DFT results

[HSE06 on r2SCAN geometries] a-Ga-Zn-O (cation ratio Ga:Zn = 5:1), Ga atom (bonded to 4 O; 2.68 Å from the defect) at an O vacancy with two H 2.7 and 4.2 Å away (charge +2; as one H on metal and a hydroxyl; the missing O was bonded to 3 Ga; the metals nearest to the vacant site are Ga at 2.0 Å, Ga at 2.1 Å, Ga at 2.4 Å, Ga at 2.8 Å and Ga at 3.4 Å) (remark: such values missed their lab check; a learned potential made the glass): C_Q(⁷¹Ga) = 16.6 MHz
[HSE06 on r2SCAN geometries] amorphous In-Ga oxide (In:Ga = 1:5), Ga atom (bonded to 4 O; 2.65 Å from the defect) at interstitial H (charge -1; as a hydroxyl; nearest metals Ga at 2.3 Å, Ga at 2.5 Å, Ga at 2.6 Å, Ga at 2.7 Å and Ga at 2.9 Å) (remark: such values missed their lab check; a learned potential made the glass; metals trap two of the electrons, and in HSE06 such forms are almost never as stable as charge +1; includes a lasting rearrangement of the glass): C_Q(⁷¹Ga) = 17.5 MHz
[HSE06 on r2SCAN geometries] a-In–Ga–Zn–O with cation ratio In:Ga:Zn = 2:3:1, Ga atom (bonded to 4 O at 1.80 to 1.90 Å), defect-free, quenched sample 6 (remark: such values missed their lab check; a learned potential made the glass): C_Q(⁷¹Ga) = 28.5 MHz
[HSE06 on r2SCAN geometries] a-In–Ga–Zn–O with cation ratio In:Ga:Zn = 1:4:1, Ga atom (bonded to 4 O; 3.51 Å from the defect) at an O vacancy holding one H (charge -1; as H on metal; the missing O was bonded to 2 Ga and 1 Zn; nearest metals Ga at 1.3 Å, Ga at 1.7 Å, Zn at 2.1 Å, Ga at 3.0 Å and Ga at 3.5 Å) (remark: such values missed their lab check; a learned potential made the glass; metals trap two of the electrons, and in HSE06 such forms are almost never as stable as charge +1): C_Q(⁷¹Ga) = 18.2 MHz